Computed values

RaZn2O3 [Immm] / mBJ / computed Eg^dir − Eg (mBJ): 0.48 eV
wurtsalt ZrZnN2 / mBJ / computed Eg^dir − Eg (mBJ): 0.59 eV